DFT results

| Compound | Space group | System | Method | Remark | Result |
|---|---|---|---|---|---|
| zinc-blende GaAs | F-43m | C on As's site next to Ga on As's site, charge +1, Cs symmetry, local vibrational mode: the highest of 3 | RPBE at r2SCAN's lattice | the structure may be metastable in r2SCAN; the ground state's spin is unsure | vibrational wavenumber in the harmonic approximation using a cell with 64 sites and a single k point 583 cm-1 |
| hydroxylated (101) face of α-cristobalite SiO2 with 4.9 OH nm⁻² present as single silanols | - | band of the Si-O stretch of OH bonded to Si (2 modes per cell) at the reacting site after the step Ge-O-H* + Hf(NMe2)4 → Ge-O-Hf(NMe2)3* + HNMe2 (earlier: GeCl4 binds at O-H and loses Cl as HCl, then H2O replaces the grafted group's Cl with OH, releasing HCl (three times)), 1.6 nm² supercell | rev-vdW-DF2 | such values missed their lab check in r2SCAN+rVV10; the product may have lower forms | intensity-weighted centroid of the harmonic frequencies 914 cm-1 |
| NH2/NH-terminated β-Si3N4(10-10) (4.5 NH2 nm⁻², 4.5 NH nm⁻²) | - | band of the antisymmetric C-H stretch of CH3 bonded to Si (6 modes per cell) at the reacting site after the step N-H* + SiMe3(NMe2) → N-SiMe3* + HNMe2, 1.3 nm² supercell | HSE06-D3(BJ) | such values missed their lab check in r2SCAN+rVV10; the product may have lower forms | intensity-weighted centroid of the harmonic frequencies 3123 cm-1 |
| wurtzite GaN | #186 | Mn-for-Ga substitution adjacent to a Li-for-Ga substitution (Mn_Ga–Li_Ga), charge -2, Cs symmetry, local vibrational mode: the 8th highest of 8, in a phonon gap | r2SCAN | its lab check passed, but had no case like this | harmonic frequency 399 cm-1; harmonic frequency with ⁶Li replacing ⁷Li at the defect's Li site 405 cm-1; harmonic vibrational frequency with one ¹⁴N atom 2.13 Å from the defect's Li replaced by ¹⁵N 394 cm-1 |